At the DFT (r2SCAN) level, V_Si near the SiO₂/4H-SiC(1-100) interface (3.8 Å into the 4H-SiC from interface 2, at a site bonded to 4 C) (remark: one site in one model; the defect moves or rebonds away from this site; the same calculation in HSE06 missed its lab check) shows an effective Hubbard correlation energy U of the defect at charge +1 of 0.67 eV, an effective Hubbard correlation energy U of the defect at charge 0 of 0.01 eV and an effective Hubbard correlation energy U of the defect at charge -1 of 0.49 eV.
At the HISS level, Al-site Mg near the a-Al₂O₃/a-InGa₃Zn₂O₈ interface (0.0 Å into the amorphous InGa3Zn2O8 from interface 1, at a site bonded to 5 O) (remark: one site in one model; involves a charge at which the stack's own anions bond to each other; the same calculation in HSE06 missed its lab check) shows an effective Hubbard correlation energy U of the defect at charge 0 of -0.59 eV.